Relaxed structures from a DFT study of Rh(CH2CHCH2) adsorbed on Si-terminated MnP-type RhSi(011) (axes b < a < c) precovered with 6.3 Cl per nm²

They can include metastable forms and reference structures, such as a clean host or a free molecule. Learned potentials proposed many of the starting structures, and made any amorphous part.

A slab (C3Cl10H5Rh49Si48), relaxed in rev-vdW-DF2 with the first 48 atoms held:
115
Lattice="13.2151 0 0 -5.5688 11.9845 0 0 0 22.5" pbc="T T F"
Si 12.645 1.027 6
Si 5.431 1.414 6
Si 7.949 4.023 6
Si 0.735 4.41 6
Si 3.253 7.019 6
Si 9.255 7.406 6
Si -1.443 10.016 6
Si 4.559 10.403 6
Rh 10.353 0.718 6.726
Rh 1.421 2.201 6.726
Rh 5.657 3.714 6.726
Rh 9.94 5.197 6.726
Rh 0.961 6.71 6.726
Rh 5.244 8.194 6.726
Rh -3.735 9.707 6.726
Rh 0.548 11.19 6.726
Rh 3.475 0.243 6.992
Rh 7.711 1.756 6.992
Rh -1.221 3.239 6.992
Rh 3.015 4.752 6.992
Rh 7.298 6.235 6.992
Rh -1.681 7.748 6.992
Rh 2.602 9.231 6.992
Rh 6.838 10.744 6.992
Si 3.701 2.543 7.718
Si 9.702 2.93 7.718
Si -0.995 5.539 7.718
Si 5.006 5.926 7.718
Si 7.524 8.535 7.718
Si 0.31 8.922 7.718
Si 2.828 11.531 7.718
Si -4.386 11.918 7.718
Si 0.161 2.173 8.795
Si 6.162 2.559 8.795
Si 8.68 5.169 8.795
Si 1.466 5.556 8.795
Si 3.984 8.165 8.795
Si -3.23 8.552 8.795
Si -0.712 11.161 8.795
Si 5.289 11.548 8.795
Rh 6.848 0.35 9.521
Rh 11.084 1.863 9.521
Rh 2.152 3.346 9.521
Rh 6.388 4.859 9.521
Rh -2.544 6.343 9.521
Rh 1.692 7.856 9.521
Rh 5.975 9.339 9.521
Rh -3.004 10.852 9.521
Rh 4.236 1.399 9.707
Rh 8.442 2.936 9.71
Rh 8.065 7.398 9.721
Rh -0.957 8.926 9.711
Rh 3.368 10.383 9.725
Rh -0.458 4.402 9.797
Rh 3.749 5.926 9.774
Rh 7.57 11.929 9.761
Si 9.116 0.713 10.482
Si 1.938 1.083 10.475
Si 4.42 3.715 10.501
Si 10.466 4.068 10.518
Si -0.27 6.725 10.487
Si 5.776 7.078 10.518
Si 8.221 9.719 10.543
Si 1.079 10.068 10.476
Si 0.969 3.427 11.618
Si 4.778 9.473 11.608
Si 5.651 0.448 11.686
Si 11.659 0.798 11.656
Si 6.986 3.843 11.688
Si 9.502 6.445 11.691
Si 2.292 6.858 11.651
Si -2.424 9.807 11.698
Rh 3.317 0.176 12.155
Rh 7.704 1.606 12.159
Rh 7.149 6.199 12.207
Rh -1.639 7.589 12.198
Rh -1.34 3.119 12.334
Rh 2.971 4.595 12.316
Rh 2.446 9.177 12.254
Rh 6.856 10.625 12.313
Rh 5.019 2.647 12.437
Rh -0.165 10.159 12.413
Rh 0.741 1.196 12.53
Rh 9.242 4.165 12.453
Rh 0.345 5.625 12.495
Rh 4.503 7.14 12.484
Rh 8.864 8.627 12.47
Rh 4.128 11.683 12.525
Si 9.805 1.974 13.319
Si 2.819 2.232 13.321
Si 5.266 4.959 13.258
Si -1.957 5.367 13.284
Si 0.512 8 13.298
Si -4.144 10.96 13.297
Si 1.822 11.347 13.277
Si 6.729 8.216 13.525
Rh 4.866 9.391 14
Cl -0.508 2.107 14.436
Cl 1.764 5.012 14.413
Cl 7.92 7.644 15.203
Cl 5.482 4.871 15.324
Cl -2.229 5.559 15.328
Cl -3.828 10.832 15.347
Cl 1.38 11.622 15.298
Cl 3.077 2.129 15.373
Cl 9.527 2.213 15.37
Cl 0.446 8.065 15.375
C 5.104 10.756 15.704
H 4.174 11.329 15.672
C 3.971 8.613 15.842
H 2.975 9.06 15.78
H 6.021 11.344 15.771
H 3.996 7.537 16.027
C 5.091 9.416 16.161
H 6.008 8.956 16.534

A slab (C3Cl10H5Rh49Si48), relaxed in rev-vdW-DF2 with the first 48 atoms held:
115
Lattice="13.2151 0 0 -5.5688 11.9845 0 0 0 22.5" pbc="T T F"
Si 12.645 1.027 6
Si 5.431 1.414 6
Si 7.949 4.023 6
Si 0.735 4.41 6
Si 3.253 7.019 6
Si 9.255 7.406 6
Si -1.443 10.016 6
Si 4.559 10.403 6
Rh 10.353 0.718 6.726
Rh 1.421 2.201 6.726
Rh 5.657 3.714 6.726
Rh 9.94 5.197 6.726
Rh 0.961 6.71 6.726
Rh 5.244 8.194 6.726
Rh -3.735 9.707 6.726
Rh 0.548 11.19 6.726
Rh 3.475 0.243 6.992
Rh 7.711 1.756 6.992
Rh -1.221 3.239 6.992
Rh 3.015 4.752 6.992
Rh 7.298 6.235 6.992
Rh -1.681 7.748 6.992
Rh 2.602 9.231 6.992
Rh 6.838 10.744 6.992
Si 3.701 2.543 7.718
Si 9.702 2.93 7.718
Si -0.995 5.539 7.718
Si 5.006 5.926 7.718
Si 7.524 8.535 7.718
Si 0.31 8.922 7.718
Si 2.828 11.531 7.718
Si -4.386 11.918 7.718
Si 0.161 2.173 8.795
Si 6.162 2.559 8.795
Si 8.68 5.169 8.795
Si 1.466 5.556 8.795
Si 3.984 8.165 8.795
Si -3.23 8.552 8.795
Si -0.712 11.161 8.795
Si 5.289 11.548 8.795
Rh 6.848 0.35 9.521
Rh 11.084 1.863 9.521
Rh 2.152 3.346 9.521
Rh 6.388 4.859 9.521
Rh -2.544 6.343 9.521
Rh 1.692 7.856 9.521
Rh 5.975 9.339 9.521
Rh -3.004 10.852 9.521
Rh 8.438 2.934 9.712
Rh 3.75 5.943 9.728
Rh 8.063 7.399 9.724
Rh -0.949 8.941 9.738
Rh 3.361 10.384 9.719
Rh 4.226 1.389 9.755
Rh -0.468 4.388 9.762
Rh 7.575 11.934 9.754
Si 9.11 0.717 10.479
Si 1.943 1.089 10.514
Si 4.41 3.728 10.474
Si 10.461 4.078 10.498
Si -0.289 6.724 10.495
Si 5.763 7.081 10.513
Si 8.225 9.712 10.531
Si 1.067 10.078 10.487
Si 11.648 0.802 11.643
Si 4.741 9.442 11.608
Si -2.457 9.781 11.646
Si 5.669 0.445 11.655
Si 0.996 3.473 11.662
Si 6.971 3.834 11.691
Si 9.497 6.467 11.687
Si 2.275 6.826 11.707
Rh 7.702 1.599 12.174
Rh 3.04 4.594 12.222
Rh 7.143 6.189 12.194
Rh -1.654 7.595 12.239
Rh 2.422 9.176 12.226
Rh 6.804 10.604 12.237
Rh 3.337 0.142 12.269
Rh -1.338 3.143 12.29
Rh 5.019 2.636 12.416
Rh 9.232 4.167 12.429
Rh 0.32 5.641 12.446
Rh 0.694 1.182 12.492
Rh 4.495 7.133 12.489
Rh 8.849 8.661 12.501
Rh -0.194 10.157 12.487
Rh 4.134 11.682 12.508
Si 9.807 1.986 13.302
Si 2.759 2.361 13.271
Si 5.23 4.949 13.267
Si -1.984 5.366 13.257
Si 0.539 7.966 13.309
Si 1.863 11.327 13.302
Si -4.314 10.972 13.351
Si 6.679 8.219 13.476
Rh 4.857 9.413 14.015
Cl -0.538 2.17 14.402
Cl -1.444 11.092 14.375
Cl 7.989 7.637 15.085
Cl 9.523 2.254 15.348
Cl 2.767 2.473 15.338
Cl 5.549 4.821 15.32
Cl -2.171 5.527 15.315
Cl 0.728 7.75 15.369
Cl -4.449 11.024 15.431
Cl 1.641 11.558 15.361
C 5.146 10.826 15.669
H 4.188 11.349 15.686
H 6.037 11.453 15.659
C 4.127 8.637 15.923
H 3.109 9.037 15.917
H 4.217 7.568 16.127
C 5.227 9.498 16.151
H 6.188 9.091 16.472

A slab (Cl10Rh48Si48), relaxed in rev-vdW-DF2 with the first 48 atoms held:
106
Lattice="13.2151 0 0 -5.5688 11.9845 0 0 0 22.5" pbc="T T F"
Si 12.645 1.027 6
Si 5.431 1.414 6
Si 7.949 4.023 6
Si 0.735 4.41 6
Si 3.253 7.019 6
Si 9.255 7.406 6
Si -1.443 10.016 6
Si 4.559 10.403 6
Rh 10.353 0.718 6.726
Rh 1.421 2.201 6.726
Rh 5.657 3.714 6.726
Rh 9.94 5.197 6.726
Rh 0.961 6.71 6.726
Rh 5.244 8.194 6.726
Rh -3.735 9.707 6.726
Rh 0.548 11.19 6.726
Rh 3.475 0.243 6.992
Rh 7.711 1.756 6.992
Rh -1.221 3.239 6.992
Rh 3.015 4.752 6.992
Rh 7.298 6.235 6.992
Rh -1.681 7.748 6.992
Rh 2.602 9.231 6.992
Rh 6.838 10.744 6.992
Si 3.701 2.543 7.718
Si 9.702 2.93 7.718
Si -0.995 5.539 7.718
Si 5.006 5.926 7.718
Si 7.524 8.535 7.718
Si 0.31 8.922 7.718
Si 2.828 11.531 7.718
Si -4.386 11.918 7.718
Si 0.161 2.173 8.795
Si 6.162 2.559 8.795
Si 8.68 5.169 8.795
Si 1.466 5.556 8.795
Si 3.984 8.165 8.795
Si -3.23 8.552 8.795
Si -0.712 11.161 8.795
Si 5.289 11.548 8.795
Rh 6.848 0.35 9.521
Rh 11.084 1.863 9.521
Rh 2.152 3.346 9.521
Rh 6.388 4.859 9.521
Rh -2.544 6.343 9.521
Rh 1.692 7.856 9.521
Rh 5.975 9.339 9.521
Rh -3.004 10.852 9.521
Rh 4.235 1.397 9.708
Rh 8.44 2.938 9.709
Rh 8.067 7.39 9.712
Rh -0.959 8.926 9.71
Rh 3.371 10.388 9.72
Rh 7.572 11.938 9.742
Rh -0.458 4.402 9.795
Rh 3.735 5.917 9.763
Si 9.111 0.719 10.469
Si 1.938 1.081 10.476
Si 4.416 3.717 10.501
Si 10.465 4.067 10.519
Si -0.271 6.725 10.487
Si 5.778 7.074 10.477
Si 8.23 9.713 10.49
Si 1.081 10.066 10.47
Si 0.971 3.417 11.618
Si 5.645 0.44 11.69
Si 11.648 0.794 11.665
Si 6.985 3.841 11.701
Si 9.498 6.43 11.714
Si 2.281 6.862 11.67
Si 4.796 9.446 11.723
Si -2.441 9.79 11.704
Rh 3.311 0.163 12.154
Rh 7.695 1.599 12.155
Rh 7.157 6.19 12.202
Rh -1.648 7.578 12.2
Rh 2.448 9.195 12.218
Rh 6.86 10.584 12.234
Rh -1.337 3.112 12.332
Rh 2.973 4.602 12.315
Rh 5.01 2.637 12.43
Rh 4.54 7.151 12.428
Rh 8.827 8.612 12.438
Rh -0.178 10.149 12.403
Rh 0.73 1.173 12.529
Rh 9.244 4.146 12.457
Rh 0.337 5.611 12.493
Rh 4.119 11.644 12.454
Si 9.802 1.943 13.309
Si 2.815 2.221 13.317
Si 5.266 4.96 13.255
Si -1.962 5.355 13.289
Si 0.515 7.998 13.283
Si 6.545 8.328 13.277
Si -4.152 10.933 13.291
Si 1.821 11.331 13.259
Cl -0.486 2.116 14.426
Cl 1.739 4.969 14.403
Cl 5.552 4.836 15.301
Cl -2.275 5.577 15.323
Cl 0.609 8.053 15.348
Cl 6.271 8.521 15.322
Cl -3.8 10.677 15.316
Cl 1.47 11.575 15.285
Cl 3.077 2.092 15.364
Cl 9.597 2.075 15.366
